Computed values

GGA-PBEsol run on HfOs3B in Pm-3m finished: density = 18.30 g/cm3, formation energy ΔE_cp relative to the most competing phases = 167 meV atom⁻¹, density of states at the Fermi level = 0.51 per eV per atom
r²SCAN run on BaSc2Sn3 in P-1 finished: formation energy per atom = -0.68 eV per atom
r²SCAN run on ZnTa2O5 (zinc tantalum oxide) in Cmcm finished: formation energy per atom = -2.41 eV per atom
r²SCAN run on YMgAuO3 in P3 finished: atomic volume = 14.3 Å3/atom
r2SCAN+rVV10 run on La2ZnRhSe6 (lanthanum zinc rhodium selenide) in P1 finished: formation energy per atom = -1.45 eV per atom
r2SCAN+rVV10 run on Zn3NiTe5 (zinc nickel telluride) in Cmcm finished: formation energy per atom = -0.20 eV per atom
r²SCAN run on Sc-Co-Pd-In compound ScCoPdIn in F-43m finished: magnetization M = 0.00 Bohr magnetons per atom
G0W0 with the Bethe-Salpeter equation (from r2SCAN) run on SrCaSi2F12 in R-3 finished: calculated optical bandgap at the G0W0/BSE level = 11.20 eV, calculated excitonic binding energy entering the optical bandgap = 1.65 eV
r²SCAN run on Mg3Fe13V8O32 (magnesium iron vanadium oxide) in C2/m finished: density = 4.89 g/cm3, formation energy ΔE_cp relative to the most competing phases = -12 meV atom⁻¹, cohesive energy = 5.63 eV per atom
r2SCAN+U run on Ba2ZrMoO6 (barium zirconium molybdenum oxide) in I4/mmm finished: magnetization M = 0.00 Bohr magnetons per atom
r2SCAN0 run on silica in Ia-3d finished: calculated energy gap = 8.71 eV; vs measured: SiO2 (phase not stated): band gap = 8.8 eV
r²SCAN run on NaBaAlWO6 in P42/mmc finished: density = 6.67 g/cm3, formation energy ΔE_cp relative to the most competing phases = 90 meV atom⁻¹, cohesive energy = 5.93 eV per atom
PET-OMat, harmonic, on a structure that the potential relaxed and DFT didn't run on Sr2ZnCoO4 (strontium zinc cobalt oxide) in P3121 finished: MLIP-predicted lowest ω_opt(Γ) (< 0 if imaginary) = 35 1/cm, ω_max(Γ) (MLIP, no LO-TO splitting) = 591 1/cm, minimum phonon frequency over cell-doubling q-points with a machine-learned interatomic potential (negative values denote imaginary frequencies) = 21 1/cm, frequency of the most unstable phonon mode with a machine-learned interatomic potential (negative, or 0 if all modes are stable) = 0 1/cm, highest phonon frequency from a machine-learned interatomic potential = 598 1/cm, MLIP-predicted mean phonon wavenumber = 249 1/cm
r2SCAN+rVV10 run on Bi2GaSnTe6 (bismuth gallium tin telluride) in P3m1 finished: formation energy per atom = -0.25 eV per atom
r2SCAN+U run on In2CrO3 (indium chromium oxide) in P21/c finished: density = 6.04 g/cm3, formation energy ΔE_cp relative to the most competing phases = 66 meV atom⁻¹
r2SCAN+rVV10 run on BiIrSbO7 in P-1 finished: density = 8.79 g/cm3, cohesive energy = 4.43 eV per atom
r²SCAN run on W-Tc compound WTc4 in I4/m finished: shear modulus = 124 GPa, Young modulus = 329 GPa
r2SCAN+rVV10 run on Ni2TeS2 in Pmma finished: formation energy per atom = -0.38 eV per atom
r2SCAN+U run on Na2Sr2Ti9V2TcO28 in R-3 finished: maximum local magnetic moment = 1.34 μB, saturation magnetisation μ_0M_s = 0.00 T, energy advantage of parallel spin alignment over the best alternative arrangement = -196 meV per magnetic atom
r²SCAN run on Fe9C (iron carbide) in P63mc finished: atomic volume = 11.4 Å3/atom
r2SCAN+rVV10 run on CuZrSbO5 in Cc finished: density = 6.46 g/cm3, formation energy ΔE_cp relative to the most competing phases = 84 meV atom⁻¹, cohesive energy = 5.54 eV per atom, density of states at the Fermi level = 0.14 per eV per atom
r2SCAN+rVV10 run on GeSi2P4 in P-3m1 finished: magnetization M = 0.00 Bohr magnetons per atom
r2SCAN+rVV10 run on ScNbSe4 (scandium niobium selenide) in P2/c finished: formation energy per atom = -1.28 eV per atom
r2SCAN+U+rVV10 run on FeTiSnO6 (iron titanium tin oxide) in P-421m finished: density = 5.43 g/cm3